Calculated properties

When Y2GeI2 (space group R-3m, No. 166) is calculated with r2SCAN+rVV10, the net magnetization is 0.00 μB per atom.
We ran r2SCAN+rVV10 on Cs2NaLaBr6 (cesium sodium lanthanum bromide) (space group I4/m, No. 87) and found that its net magnetization is 0.00 μB per atom.
We ran r2SCAN+D4 on NbHf2HS6 (space group R3m, No. 160) and found that its net magnetization is 0.00 μB per atom.
We ran r2SCAN+rVV10 on NaInHfBr6 (space group R3) and found that its net magnetization is 0.00 μB per atom.
We ran r2SCAN+rVV10 on InLiK2P2 (space group Ibam, No. 72) and found that its net magnetization is 0.00 μB per atom.
We ran GGA-PBEsol on Mo2CH (space group I41/amd, No. 141) and found that its net magnetization is 0.00 μB per atom.
We ran r²SCAN on Hg3BaTe (space group P4/nmm, No. 129) and found that its net magnetization is 0.00 μB per atom.
We ran r2SCAN+rVV10 on Cs3PdH3 (space group P4/mmm) and found that its net magnetization is 0.00 μB per atom.
We ran r2SCAN+rVV10 on BaSrTiO4 (space group I4mm) and found that its net magnetization is 0.00 μB per atom.
We ran HSE on LiAlO2 (lithium metaaluminate) (space group I-42d, No. 122) and found that its net magnetization is 0.00 μB per atom.
When BiYO2Te (space group I4mm, No. 107) is calculated with r²SCAN, the net magnetization is 0.00 μB per atom.
When CdGaSbS (space group R3m) is calculated with r2SCAN+rVV10, the net magnetization is 0.00 μB per atom.
We ran r²SCAN on LiCa2Ga (space group Fm-3m) and found that its net magnetization is 0.00 μB per atom.
We ran r2SCAN+rVV10 on CaN2 (calcium pernitride) (space group C2/c, No. 15) and found that its net magnetization is 0.00 μB per atom.
We ran r2SCAN+rVV10 on BiLuLaO2 (space group C2/m, No. 12) and found that its net magnetization is 0.00 μB per atom.
We ran r2SCAN+rVV10 on K2HgSn (space group Cmcm) and found that its net magnetization is 0.00 μB per atom.
We ran r²SCAN on AuPd11Ac4 (space group I4/mmm, No. 139) and found that its net magnetization is 0.00 μB per atom.
When PdTi3O (space group Pm-3m, No. 221) is calculated with r²SCAN, the net magnetization is 0.22 μB per atom.
When Fe3Ti (space group Pm-3m, No. 221) is calculated with r²SCAN, the net magnetization is 1.46 μB per atom.
When HfSI (space group P42/mmc, No. 131) is calculated with r2SCAN+rVV10, the net magnetization is 0.00 μB per atom.
We ran r2SCAN+rVV10 on SnGeSe3 (space group Cmc21, No. 36) and found that its net magnetization is 0.00 μB per atom.
We ran r²SCAN on Ga2CaTe4 (space group I422, No. 97) and found that its net magnetization is 0.00 μB per atom.
When Cs2Pt (caesium platinide) (space group P63/mmc, No. 194) is calculated with r²SCAN, the net magnetization is 0.00 μB per atom.
We ran r²SCAN on CsTlF4 (space group P4/mmm) and found that its net magnetization is 0.00 μB per atom.
We ran r²SCAN on MgAg2Zn (space group P4/mmm) and found that its net magnetization is 0.00 μB per atom.
When Ca2IrH6 (space group Fm-3m) is calculated with HSE, the net magnetization is 0.04 μB per atom.
When IrHfGe (space group P-62m, No. 189) is calculated with r²SCAN, the net magnetization is 0.00 μB per atom.
When TaSr2O4 (space group I4/mmm, No. 139) is calculated with r2SCAN+rVV10, the net magnetization is 0.00 μB per atom.
When PdMg (space group P4/mmm, No. 123) is calculated with r²SCAN, the net magnetization is 0.00 μB per atom.
When Tl2Te2Br (space group I4/mmm, No. 139) is calculated with r2SCAN+rVV10, the net magnetization is 0.00 μB per atom.
We ran GGA-PBE on Cu2NaP2 (space group I4/mmm, No. 139) and found that its net magnetization is 0.00 μB per atom.
When SnAlNaSe4 (space group I-4, No. 82) is calculated with r2SCAN+rVV10, the net magnetization is 0.00 μB per atom.